First-principles data

| compound | symmetry | functional | energy of mixing ΔE$_{mix}$ (reference states: ScAgTiS$_4$ and ScAgTiSe$_4$, both in space group Imma) [meV atom⁻¹] |
|---|---|---|---|
| Sc2Ag2Ti2Se5S3 | Cm | PBEsol | 9.268 |
| Sc2Ag2Ti2Se7S | Cm | r2SCAN | 4.028 |